First-principles data

the aqueous half-reaction [Ce(NH3)(H2O)8]⁴⁺ + e⁻ ⇌ [Ce(NH3)(H2O)8]³⁺
functional: ωB97M-V/SMD//B3LYP-D4 with 12 explicit outer waters
remark: the method's mean absolute error on like measurements is 0.19 V
standard reduction potential E° versus the standard hydrogen electrode: 2.25 V

aqueous half-reaction [CrCl(H2O)5]²⁺ + e⁻ ⇌ [CrCl(H2O)4]⁺ + H2O
functional: PBE0-D3(BJ)/SMD//B3LYP-D4 with 12 explicit outer waters
remark: the method's mean absolute error on like measurements is 0.19 V
standard reduction potential E° versus the standard hydrogen electrode: -0.16 V

half-reaction [VOF(OH)(H2O)3]⁺(aq) + H⁺(aq) + e⁻ → [VOF(H2O)4]⁺(aq)
functional: ωB97M-V/SMD//B3LYP-D4 with 12 explicit outer waters
remark: the method's mean absolute error on like measurements is 0.19 V
standard reduction potential E° versus the standard hydrogen electrode: 1.49 V

the aqueous half-reaction [Cu(C2H7NO)2(H2O)2]²⁺ + e⁻ ⇌ [Cu(C2H7NO)2]⁺ + 2 H2O, ligand, in any protonation state: ethanolamine
functional: ωB97M-V/C-PCM//B3LYP-D4 with no outer waters and a literature proton hydration energy
remark: the same calculation in ωB97M-V/SMD missed its lab check
standard reduction potential E° versus the standard hydrogen electrode: 0.57 V

aqueous half-reaction [Cu(NO3)(H2O)5]⁺ + e⁻ ⇌ [Cu(NO3)(H2O)3] + 2 H2O, ligand, in any protonation state: nitrate
functional: ωB97M-V/SMD//B3LYP-D4 with 12 explicit outer waters
remark: the method's mean absolute error on like measurements is 0.19 V
standard reduction potential E° versus the standard hydrogen electrode: 0.20 V

aqueous half-reaction [CeO(H2O)6]²⁺ + e⁻ ⇌ [Ce(OH)2(H2O)5]⁺
functional: LC-ωPBE-D3(BJ)/SMD//B3LYP-D4 with no outer waters and a literature proton hydration energy
remark: the same calculation in ωB97M-V/SMD missed its lab check; the method's mean absolute error on like measurements is 0.44 V
standard reduction potential E° versus the standard hydrogen electrode: 0.92 V

aqueous half-reaction [Mn(HO2)2(H2O2)(OH)(H2O)2] + e⁻ ⇌ [Mn(HO2)3(H2O)3]⁻, ligand, in any protonation state: peroxide
functional: ωB97M-V/C-PCM//B3LYP-D4 with no outer waters and a literature proton hydration energy
remark: the same calculation in ωB97M-V/SMD missed its lab check
standard reduction potential E° versus the standard hydrogen electrode: -0.05 V

electrochemical reduction of [SbF3(OH)3]⁻(aq) to [SbF3(OH)]⁻(aq) + 2 H2O by 2 e⁻ and 2 H⁺
functional: ωB97M-V/SMD//B3LYP-D4 with 12 explicit outer waters plus a DLPNO-CCSD(T) correction found without them
remark: the method's mean absolute error on like measurements is 0.09 V
standard reduction potential E° versus the standard hydrogen electrode: 0.39 V

the aqueous half-reaction [SnF2(OH)2(H2O)2] + 2 e⁻ ⇌ [SnF2(OH)2]²⁻ + 2 H2O
functional: PBE0-D3(BJ)/SMD//B3LYP-D4 with 12 explicit outer waters
remark: the method's mean absolute error on like measurements is 0.19 V
standard reduction potential E° versus the standard hydrogen electrode: -0.24 V

aqueous half-reaction [MoCl3(OH)2(H2O)]⁻ + H⁺ + e⁻ ⇌ [MoCl3(OH)(H2O)2]⁻
functional: PBE0-D3(BJ)/SMD//B3LYP-D4 with 12 explicit outer waters
remark: the method's mean absolute error on like measurements is 0.19 V
standard reduction potential E° versus the standard hydrogen electrode: 0.29 V

aqueous half-reaction [VOCl2(OH)(H2O)2] + H⁺ + e⁻ ⇌ [VOCl2(H2O)3]
functional: ωB97M-V/SMD//B3LYP-D4 with 12 explicit outer waters
remark: the method's mean absolute error on like measurements is 0.19 V; a species may have a lower form
standard reduction potential E° versus the standard hydrogen electrode: 1.53 V

aqueous half-reaction [CeF(H2O)7]³⁺ + e⁻ ⇌ [CeF(H2O)7]²⁺
functional: PBE0-D3(BJ)/SMD//B3LYP-D4 with 12 explicit outer waters
remark: the method's mean absolute error on like measurements is 0.19 V; a structure keeps a stray imaginary mode
standard reduction potential E° versus the standard hydrogen electrode: 1.96 V

aqueous half-reaction [Cu(HS)(H2O)4]⁺ + e⁻ ⇌ [Cu(HS)(H2O)] + 3 H2O, ligand, in any protonation state: sulfide
functional: r2SCAN-D4/SMD//B3LYP-D4 with 12 explicit outer waters
remark: the method's mean absolute error on like measurements is 0.30 V
standard reduction potential E° versus the standard hydrogen electrode: 0.24 V

the aqueous half-reaction [MnCl2(H2O)4]⁺ + e⁻ ⇌ [MnCl2(H2O)4]
functional: r2SCAN-D4/SMD//B3LYP-D4 with 12 explicit outer waters
remark: the method's mean absolute error on like measurements is 0.30 V
standard reduction potential E° versus the standard hydrogen electrode: 1.05 V

aqueous half-reaction [Pd(OH)2(H2O)4]²⁺ + 2 e⁻ ⇌ [Pd(OH)2(H2O)2] + 2 H2O
functional: PBE0-D3(BJ)/SMD//B3LYP-D4 with 12 explicit outer waters
remark: the method's mean absolute error on like measurements is 0.19 V; a structure keeps a stray imaginary mode
standard reduction potential E° versus the standard hydrogen electrode: 1.48 V

electrochemical reduction of [PtCl2(OH)3(H2O)]⁻(aq) to [PtCl2(OH)(H2O)]⁻(aq) + 2 H2O by 2 e⁻ and 2 H⁺
functional: ωB97M-V/SMD//B3LYP-D4 with 12 explicit outer waters plus a DLPNO-CCSD(T) correction found without them
remark: the method's mean absolute error on like measurements is 0.09 V
standard reduction potential E° versus the standard hydrogen electrode: 1.02 V